First-principles data

Compound; System; Theory; Remark; 300 °C effective formation energy referred to the bulk crystal at stoichiometry [eV]
the Pd vacancy on Si-terminated MnP-type PdSi(100); ideal cut; RPBE; "not checked against measurements; its lowest form is Si vacancy plus Si on Pd's site; another, rearranged cut of this plane is lower; this ideal face wouldn't be stable in equilibrium"; -0.65
Si adatom on the MoSi₂(101) surface terminated by Si atoms (bulk space group C11b); ideal cut, lowest-energy termination; RPBE; "not checked against measurements; this ideal face wouldn't be stable in equilibrium; may not be converged with the cell's size"; -0.50